{"formula": "Ca2 Pt3 Sb1", "sg": "R-3m, rhombohedral", "xc": "HISS+SOC", "mean density of states in a window of roughly ±0.2 eV centred on E_F [states/eV per atom]": 0.380}
{"formula": "Ni3In2Bi", "sg": "P-6m2", "xc": "HISS", "remark": "doubtful", "mean density of states in a window of roughly ±0.2 eV centred on E_F [states/eV per atom]": 0.212}
{"formula": "Ga1 La2 Y1", "sg": "P4/mmm, tetragonal", "xc": "WC", "remark": "doubtful", "mean density of states in a window of roughly ±0.2 eV centred on E_F [states/eV per atom]": 1.107}
{"formula": "Pd5 Ti3", "sg": "P4/mmm, tetragonal", "case": "+1.6% biaxial strain parallel to (110)", "xc": "optB88-vdW", "mean density of states in a window of roughly ±0.2 eV centred on E_F [states/eV per atom]": 0.775}
{"formula": "SrMgAl4", "sg": "P6/mmm", "case": "+1% uniaxial strain along [11-20]", "xc": "DFT (PBEsol)", "mean density of states in a window of roughly ±0.2 eV centred on E_F [states/eV per atom]": 0.515}
{"formula": "Al4BNSb4", "sg": "R3m", "xc": "r2SCAN meta-GGA", "mean density of states in a window of roughly ±0.2 eV centred on E_F [states/eV per atom]": 0.106}
{"formula": "Hf1 Ir6 Zr1", "sg": "P4/mmm, tetragonal", "xc": "r2SCAN meta-GGA", "mean density of states in a window of roughly ±0.2 eV centred on E_F [states/eV per atom]": 0.670}
{"formula": "Cu1 Pt2 Y1", "sg": "P4/mmm, tetragonal", "xc": "DFT (PBEsol)", "mean density of states in a window of roughly ±0.2 eV centred on E_F [states/eV per atom]": 0.163, "average v_F [10⁵ m/s]": 6.633, "Hill-averaged shear modulus G_H [GPa]": 67.10, "Hill-averaged Young's modulus [GPa]": 177.2, "second-order elastic constant C11 [GPa]": 232.0, "second-order elastic constant C12 [GPa]": 125.7}
{"formula": "Au1 Cu2 La1", "sg": "R3m, rhombohedral", "xc": "DFT-LDA", "mean density of states in a window of roughly ±0.2 eV centred on E_F [states/eV per atom]": 0.626, "average v_F [10⁵ m/s]": 4.414}
{"formula": "Ba2 Fe1 O6 Ti1", "sg": "Fm-3m, cubic", "xc": "DFT-LDA", "mean density of states in a window of roughly ±0.2 eV centred on E_F [states/eV per atom]": 0.298, "spin polarization near the Fermi level [%]": 14.79, "largest single-site spin moment (m_max) [μ_B]": 2.781}
{"formula": "Mg1 Pt1 Sc1", "sg": "Cmcm, orthorhombic", "xc": "MN12-SX", "mean density of states in a window of roughly ±0.2 eV centred on E_F [states/eV per atom]": 0.466}
{"formula": "Ta3Cu2Al3", "sg": "P3m1", "xc": "revTPSS", "mean density of states in a window of roughly ±0.2 eV centred on E_F [states/eV per atom]": 0.424}